First-principles data

Crystal	System	Method	Remark	¹⁷O quadrupole coupling constant (C_Q) [MHz]
amorphous InGaZnO4 (cooled at 3 K/ps)	O atom (bonded to 2 In, 1 Ga and 1 Zn; 3.16 Å from the defect) at an O vacancy (charge 0; the missing O was bonded to 3 In; nearest metals In at 1.7 Å, In at 2.1 Å, In at 2.4 Å, Ga at 2.9 Å and Ga at 3.5 Å)	HSE06 on r2SCAN geometries	such values missed their lab check; a learned potential made the glass; the sign means little, as η is near 1	1.74